First-principles data

When Ti4ZnN2S (P-6m2, No. 187) is calculated with HSE06, the calculated band gap Eg is 0.00 eV.